Compound	Space group	System	Functional	Remark	Result
TiNb2Ru3	P4/mmm	(110) surface, 10.7 Å film	DFT (r2SCAN)	-	mean distance to the closest neighbouring atom 2.638 Å; distance between the top and bottom atomic planes of the slab 9.006 Å; closest atom–atom distance 2.527 Å
CoZrHfSi₂	C2/m, monoclinic	-	hybrid DFT (HSE06)	doubtful: it includes the strain energy of another functional's geometry	heat of formation -0.83 eV/atom